Computed values

At the r2SCAN+rVV10 level, Ti2CuNi3Al2 (P-4m2) shows a calculated VBM–CBM gap of 0.00 eV.